Computed values

Calculations on an interstitial silver atom in AlAs with r²SCAN (remark: a lower state may be missing; the spin is unsure) yield a no. of unpaired e⁻ (charge +1) of 0.0, a no. of unpaired e⁻ (charge 0) of 1 and an on-site magnetic moment of Ag in the 0 charge state, integrated over the PAW sphere of 0.15 μ_B.